Calculated properties

Q: What does r²SCAN+rVV10 give for Te₄S [C2, no. 5]?
A: The incompressibility is 21 GPa.

Task: estimate the r²SCAN+rVV10 result for LiVS2 [C2/m].
Answer: incompressibility 70 GPa

Task: estimate the r²SCAN+U result for Mo₂Si₂O₇ [C2/m, no. 12].
Answer: incompressibility 179 GPa

Q: What does r2SCAN give for HfBa₂O₄ [I4/mmm, no. 139]?
A: The incompressibility is 120 GPa.

Task: estimate the r²SCAN+rVV10 result for InSiAsS [R3m].
Answer: incompressibility 34 GPa

Task: estimate the r2SCAN result for ScCaO₂ [Fd3̄m, no. 227].
Answer: incompressibility 154 GPa

Task: estimate the r2SCAN result for PtW₅C₄ [P6̄m2, no. 187].
Answer: incompressibility 363 GPa

Task: estimate the r2SCAN result for SiTe2 [I41/acd].
Answer: incompressibility 11 GPa